* CaMnF6 in Fm-3m, Fe substituting for Mn, 1 in 4: GGA-PBEsol substitution energy E_sub 2.47 eV
* cubic Laves phase uranium dialuminide, lutetium dopant on a uranium site, 1-in-8 replacement: HSE06 hybrid DFT (remark: doubtful: it includes the strain energy of another functional's geometry) substitution energy E_sub -1.98 eV
* Hf5In3 in Cmmm, neutral Hf vacancy (site 1 of 3), 32-atom cell, In-rich: TM (remark: doubtful: it includes the strain energy of another functional's geometry) ΔEf 1.97 eV
* In7NP6 in Imm2, neutral vacancy on the phosphorus sublattice (site 3 of 3), 28-atom simulation cell, with respect to the elemental phases: r2SCAN meta-GGA ΔEf 2.41 eV
* titanium iron arsenide Ti4Fe2As3 in Amm2: PBEsol+DMFT largest screened d-shell local moment in the paramagnetic phase 1.158 Bohr magnetons, largest equal-time local magnetic moment of any d shell 1.998 Bohr magnetons, effective mass enhancement 2.539
* Hf-Co-Au compound Hf3Co2Au3 in P-62m: PET-OMat-S (machine-learned potential) V/N 17.0 Å^3/atom
* niobium metal, substitutional barium, 6.25% Ba doping: r2SCAN meta-GGA lattice constant a 3.344 Å, average bond length at the dopant site (8 nearest neighbors) 2.983 Å, volumetric strain based on volume per atom 3.856 %
* zinc metasilicate in Pnma: SCAN+rVV10 calculated widest gap in the density of states around EF 4.528 eV, calculated HOMO-LUMO gap 4.528 eV
* Au-Zn compound Au5Zn2 in C2/c, (100) slab, 12.7 Å thin film: r²SCAN+SOC (remark: doubtful: it includes the strain energy of another functional's geometry) surface energy 1.23 J m⁻²
* Ir-Rh-Ni-Al compound IrRh2Ni2Al5 in P4/mmm: r2SCAN meta-GGA density of electronic states g(E) within roughly 0.2 eV on either side of the Fermi level 0.407 states/eV per atom
* Zr-Ru compound Zr5Ru in C2/m, hafnium dopant on a zirconium site (13-fold site), 1-in-30 replacement: r2SCAN meta-GGA density of electronic states g(E) within roughly 0.4 eV on either side of the Fermi level 1.081 states/eV per atom
* FeZn2 in Cmcm: MACE-MPA-0 (machine-learned potential) V/N 13.3 Å^3/atom
* LiCaUF8 in I-4, O substituting for F (3-fold site), 6.25% O: GGA-PBEsol calculated widest gap in the density of states around EF 2.681 eV, calculated HOMO-LUMO gap 0.049 eV
* WNiGe in Pnma: GGA-PBEsol V/N 13.3 Å^3/atom
* magnesium scandium manganese oxide MgSc2MnO6 in R-3, (11-20) slab, 5.3 Å thin film: HSEsol net magnetic moment μ 0.30 μB per atom
* La-Pt-Pd-In compound LaPtPdIn in P-6m2, gold dopant on a platinum site, 1-in-8 replacement: WC density of electronic states g(E) within roughly 0.4 eV on either side of the Fermi level 0.506 states/eV per atom